crystal & case & theory & remark & (-2/-3) charge transition level above the VBM of Si$_{0.5}$Ge$_{0.5}$ [eV] \\
\hline
Ge vacancy near the SiO$_2$/Si$_{0.5}$Ge$_{0.5}$(001) interface (Si$_{0.5}$Ge$_{0.5}$ strained to Si) & 9.0 Å deep in Si$_{0.5}$Ge$_{0.5}$ from interface 2, site coordinated by 2 Ge and 2 Si & HISS & one site in one model; one charge is only metastable; a nearby site is lower; a lower state of another sort isn't counted; the defect moves or rebonds away from this site; not converged with the cell's size; the same calculation in HSE06 missed its lab check & 1.33 \\